Computed values

When an O atom (bonded to 1 In and 2 Ga at 1.86 to 2.14 Å) in amorphous oxide of In and Ga in the atomic ratio 3:1 (quenched, defect-free, sample ID 2) is calculated with LAK on r2SCAN geometries (remark: such values missed their lab check; a learned potential made the glass), the quadrupole coupling C_Q of ¹⁷O is 6.06 MHz.
When an O atom (bonded to 1 In, 1 Ga and 2 Zn; 2.98 Å from the defect) at interstitial H (charge -1; as a hydroxyl; nearest metals In at 2.5 Å, In at 2.7 Å, Ga at 2.8 Å, In at 2.8 Å and In at 2.9 Å) in amorphous InGaZnO_x (In/Ga/Zn molar ratio 2/2/1) is calculated with LAK on r2SCAN geometries (remark: such values missed their lab check; a learned potential made the glass; metals trap two of the electrons, and in HSE06 such forms are almost never as stable as charge +1), the quadrupole coupling C_Q of ¹⁷O is 2.18 MHz.
When an O atom (neighbours Zn at 1.96 Å (which has 3 O), Zn at 2.07 Å (5 O), In at 2.11 Å (5 O), Zn at 2.16 Å (5 O), In at 2.63 Å (6 O); 2.66 Å from the defect) at interstitial H (charge -1; as H on metal; nearest metals Zn at 1.7 Å, Zn at 1.7 Å, Zn at 2.7 Å, In at 2.9 Å and Zn at 3.0 Å) in amorphous InGaZnO_x (In/Ga/Zn molar ratio 1/1/2) is calculated with LAK on r2SCAN geometries (remark: such values missed their lab check; a learned potential made the glass; usually not the lowest form at this charge), the quadrupole coupling C_Q of ¹⁷O is -1.09 MHz and the field-gradient asymmetry η is 0.50.
We ran r2SCAN with semicore states on an O atom (bonded to 1 In, 1 Ga and 1 Zn at 1.79 to 2.07 Å) in amorphous InGaZnO_x (In/Ga/Zn molar ratio 5/1/6) (quenched, defect-free, sample ID 3) (remark: such values missed their lab check; a learned potential made the glass) and found that its quadrupole coupling C_Q of ¹⁷O is 5.77 MHz.
We ran LAK on r2SCAN geometries on an O atom (bonded to 4 Zn; 3.89 Å from the defect) at interstitial H (charge -1; as H on metal; nearest metals In at 1.8 Å, Ga at 2.4 Å, Zn at 2.6 Å, Zn at 2.7 Å and Ga at 3.3 Å) in amorphous InGaZnO_x (In/Ga/Zn molar ratio 1/1/4) (remark: such values missed their lab check; a learned potential made the glass; usually not the lowest form at this charge) and found that its quadrupole coupling C_Q of ¹⁷O is 2.13 MHz.
When an O atom (bonded to 1 In and 2 Ga; to 2 In and 1 Ga without the defect; 2.38 Å from the defect) at an O vacancy (charge +2; the missing O was bonded to 1 In and 2 Ga; nearest metals Ga at 1.6 Å, Ga at 2.1 Å, In at 2.3 Å, In at 3.3 Å and Zn at 3.6 Å) in InGaZnO4 (amorphous, quench rate = 270 K/ps) is calculated with HSE06 on r2SCAN geometries (remark: such values missed their lab check; a learned potential made the glass; includes a lasting rearrangement of the glass), the quadrupole coupling C_Q of ¹⁷O is 4.35 MHz.
When an O atom (bonded to 2 In and 1 Ga at 1.81 to 2.12 Å) in amorphous oxide of In and Ga in the atomic ratio 2:1 (quenched, defect-free, sample ID 1) is calculated with HSE06 on r2SCAN geometries (remark: such values missed their lab check; a learned potential made the glass), the quadrupole coupling C_Q of ¹⁷O is 5.69 MHz.
When an O atom (bonded to 1 In, 1 Ga and 1 Zn at 1.84 to 2.22 Å) in amorphous InGaZnO_x (In/Ga/Zn molar ratio 1/3/2) (quenched, defect-free, sample ID 3) is calculated with LAK on r2SCAN geometries (remark: such values missed their lab check; a learned potential made the glass), the quadrupole coupling C_Q of ¹⁷O is 4.66 MHz.
When an O atom (bonded to 1 In, 1 Ga and 2 Zn; 2.90 Å from the defect) (the lower in coupling of 2 such) at an O vacancy (charge 0; the missing O was bonded to 1 In, 1 Ga and 1 Zn; nearest metals Ga at 1.5 Å, Zn at 1.6 Å, In at 2.2 Å, Zn at 3.3 Å and Zn at 3.4 Å) in amorphous In-Ga-Zn oxide (In:Ga:Zn = 2:1:2) is calculated with LAK on r2SCAN geometries (remark: such values missed their lab check; a learned potential made the glass), the quadrupole coupling C_Q of ¹⁷O is 1.92 MHz.
We ran LAK on r2SCAN geometries on an O atom (bonded to 2 In and 1 Ga; 2.35 Å from the defect) at interstitial H (charge +1; as a hydroxyl; nearest metals Ga at 2.5 Å, Ga at 2.6 Å, In at 2.7 Å, In at 3.0 Å and In at 3.0 Å) in amorphous oxide of In and Ga in the atomic ratio 1:1 (remark: such values missed their lab check; a learned potential made the glass) and found that its quadrupole coupling C_Q of ¹⁷O is 3.04 MHz.
When an O atom (bonded to 2 In and 1 Ga; 2.98 Å from the defect) at interstitial H (charge -1; as H on metal; nearest metals Ga at 1.6 Å, Ga at 2.9 Å, Ga at 3.1 Å, In at 3.2 Å and In at 3.2 Å) in amorphous In-Ga-Zn oxide (In:Ga:Zn = 1:4:1) is calculated with LAK on r2SCAN geometries (remark: such values missed their lab check; a learned potential made the glass; usually not the lowest form at this charge; includes a lasting rearrangement of the glass), the quadrupole coupling C_Q of ¹⁷O is -3.91 MHz.
When an O atom (bonded to 3 Zn; 2.98 Å from the defect) at an O vacancy (charge +2; the missing O was bonded to 4 Zn; nearest metals Zn at 2.1 Å, Zn at 2.3 Å, Zn at 2.3 Å, Zn at 2.4 Å and Zn at 2.9 Å) in amorphous oxide of Ga and Zn in the atomic ratio 1:5 is calculated with DFT (r2SCAN) (remark: such values missed their lab check; a learned potential made the glass), the quadrupole coupling C_Q of ¹⁷O is 5.22 MHz and the field-gradient asymmetry η is 0.53.